First-principles data

crystal, symmetry, case, theory, remark, result
Sn₃Sc₅, P6₃/mcm, "Bi_Sn defect, 1 in 12", mBEEF, doubtful: it includes the strain energy of another functional's geometry, substitution energy 0.08 eV
blue gold (In₂Au), -, -, HISS, -, density of states within about 0.4 eV of the Fermi level 0.262 states/eV per atom
In₃Ti₂, P4/m, -, HISS, -, density of states within about 0.4 eV of the Fermi level 0.389 states/eV per atom
Ga₄Pd₃PtSr₂, P4̄m2, "Si_Ga defect (site 1 of 3), 1 in 16", r2SCAN meta-GGA, -, substitution energy 0.13 eV